DFT results

| Formula | Symmetry | Theory | Result |
|---|---|---|---|
| Ce3Sn5 | Cmcm | r²SCAN | mean Bader charge (Ce) 1.31 e; mean Bader charge (Sn) -0.79 e |
| Cs8Au4HCl3 | R-3m | r2SCAN+rVV10 | mean Bader charge (Cs) 0.81 e; mean Bader charge (Au) -0.78 e; mean Bader charge (H) -0.77 e; mean Bader charge (Cl) -0.85 e |
| Y₂GeTe₄ | #12 | r2SCAN+rVV10 | mean Bader charge (Y) 1.84 e; mean Bader charge (Ge) 0.53 e; mean Bader charge (Te) -1.05 e |
| LaRh₂As | #63 | r²SCAN | mean Bader charge (La) 1.56 e; mean Bader charge (Rh) -0.63 e; mean Bader charge (As) -0.29 e |
| La₆MgGe₂Se₁₄ | #143 | r2SCAN+rVV10 | mean Bader charge (La) 1.86 e; mean Bader charge (Mg) 1.67 e; mean Bader charge (Ge) 1.04 e; mean Bader charge (Se) -1.07 e |
| Fe₂CoZnN | #123 | r²SCAN | mean Bader charge (Fe) 0.57 e; mean Bader charge (Co) 0.32 e; mean Bader charge (Zn) 0.02 e; mean Bader charge (N) -1.48 e |
| CdNi(TeO₃)₂ | #1 | r2SCAN+U | mean Bader charge (Cd) 1.33 e; mean Bader charge (Ni) 1.36 e; mean Bader charge (Te) 2.35 e; mean Bader charge (O) -1.23 e |
| BaEuCu₂Te₂F₂ | #99 | r²SCAN | mean Bader charge (Ba) 1.54 e; mean Bader charge (Eu) 1.58 e; mean Bader charge (Cu) 0.22 e; mean Bader charge (Te) -0.92 e; mean Bader charge (F) -0.86 e |
| BaAgAuGeS4 | C2 | r2SCAN+rVV10 | mean Bader charge (Ag) 0.39 e; mean Bader charge (Ba) 1.54 e; mean Bader charge (Au) 0.09 e; mean Bader charge (Ge) 1.41 e; mean Bader charge (S) -0.86 e |
| RbGa(NH2)4 | P4/n | r2SCAN+rVV10 | mean Bader charge (Rb) 0.86 e; mean Bader charge (Ga) 1.72 e; mean Bader charge (N) -1.38 e; mean Bader charge (H) 0.37 e |
| Mn₈O₁₃F₃ | #1 | r2SCAN+U | mean Bader charge (Mn) 1.99 e; mean Bader charge (O) -1.05 e; mean Bader charge (F) -0.74 e |
| Ba₂AuZnSn₂ | #187 | r²SCAN | mean Bader charge (Ba) 1.31 e; mean Bader charge (Au) -1.04 e; mean Bader charge (Zn) -0.23 e; mean Bader charge (Sn) -0.68 e |